Crystal, Space group, Functional, Remark, ΔH_mix relative to Rb2CdSn (Cmcm) and Rb2CaSn (Cmcm) [meV atom⁻¹]
Rb4CaCdSn2, C2/m, LAK, doubtful: it includes the strain energy of another functional's geometry, -19.13